Computed values

Within HSE06, H incorporated on the O sublattice (site 1 of 3) in alpha-LaB3O6 (1 in every 36 substituted) is found to have a lattice constant a of 9.992 Å, a lattice constant b of 8.169 Å, a lattice constant c of 6.593 Å, a mean distance from the doped site to its 2 nearest neighbours of 1.711 Å and a change in volume per atom of 0.172 %.
A (100)-oriented film of SrInP (film thickness ~7 Å, plane indexed on the ordered lattice) was studied in BEEF-vdW (remark: doubtful), where its density of states within about 0.2 eV of the Fermi level equals 0.415 states/eV per atom.
Within HSE03, the (110) surface of CoNiSi in Pnma (8.8 Å film) is found to have a work function of 4.60 eV.
rhombohedral Zr6RuIn (10-10) in No. 148 (thickness t = 9.3 Å) was studied in HSE06, where its work function equals 3.66 eV.
Within PBEsol, the (100) surface of CoPS in P21/c (10.7 Å film) is found to have an electron affinity of 4.78 eV.
orthorhombic W4RuIr3 in No. 42 was studied in PBEsol+DMFT, where its largest lasting moment of a d shell in the paramagnet equals 0.066 μB, its largest instantaneous moment of a d shell equals 1.520 μB and its mass enhancement of the quasiparticles equals 1.022.
A neutral Ru-on-Ti antisite (next to 1 Al, 8 Ru and 5 Ti) in Ti5Ru8Al3 in P2/m (32-atom cell, from the pure elements) was studied in PBEsol, where its formation energy equals 2.62 eV.
In2GaAl2Sb5 in I-4m2 was studied in MS0, where its calculated band gap equals 0.54 eV.
Within PBEsol, triclinic Co4PdPt5Ni2 in No. 1 is found to have a net magnetic moment of 0.89 μB/atom.
Li2MgCoN2 in R3m was studied in r²SCAN (remark: not the ground state), where its elastic constant C44 equals 97.94 GPa, its largest spin moment on one atom equals 2.388 μB, its Poisson's ratio (Hill average) equals 0.214, its longitudinal speed of sound in a polycrystal equals 8.047 km/s, its transverse speed of sound in a polycrystal equals 4.854 km/s and its elastic Debye temperature equals 748.7 K.
Within HISS, hexagonal CoS (10-10) (thickness t = 5.7 Å) (remark: doubtful: it includes the strain energy of another functional's geometry) is found to have a surface energy of 0.69 J/m2.
orthorhombic Cu2ZnSiSe2Te2 in No. 42 was studied in r²SCAN, where its volume equals 23.8 Å³/atom.
MoFeCo3 in P1 was studied in r2SCAN+rVV10, where its net magnetic moment equals 1.46 μB/atom.
Zr4Pt2Pd2AlGa3 in Imm2 was studied in PET-OMAD-S (machine-learned potential), where its transverse speed of sound in a polycrystal equals 2.120 km/s and its elastic Debye temperature equals 277.1 K.
Within HSE06, As incorporated on the Sb sublattice in tetragonal YGa2Sb in No. 123 (1 in every 8 substituted) is found to have a density of states within about 0.4 eV of the Fermi level of 0.308 states/eV per atom.
monoclinic Na2Li2IrO4 (001) in No. 12 (thickness t = 6.0 Å) was studied in r2SCAN+rVV10, where its net magnetic moment equals 0.11 μB/atom.